According to PBEsol, Si: the Si(001) surface with 1 C, 1 O and 1 H added, structure 9d1a51 has a total energy change from the initial state of -1.24 eV.
According to PBEsol, HfO2: polar orthorhombic HfO2 with 1 Si, 1 Y and 1 H added, and 2 Hf removed, structure 10c5c9 has a total energy change from the initial state of 0.67 eV.
At the PBEsol level, TiN: the TiN(001) surface with 2 O, 1 W and 3 H added, structure db5776 shows a total energy change from the initial state of -9.24 eV.
According to PBEsol, SiC: 4H-SiC with 1 Al and 2 C added, and 2 Si removed, in charge state −1, structure e191fc has a total energy change from the initial state of -4.54 eV.
According to PBEsol, SiO2: α-quartz with 2 F and 2 H added, and 1 O removed, in charge state +2, structure 6d2d38 has a total energy change from the initial state of -1.20 eV.
According to PBEsol, GaN: GaN with 1 C, 1 Si and 2 H added, and 1 Ga removed, in charge state +2, structure fa6757 has a total energy change from the initial state of -0.13 eV.
According to r2SCAN, In2O3: In2O3 with 2 F and 1 H added, in charge state −1, structure 496e74 has a total energy change from the initial state of -0.07 eV.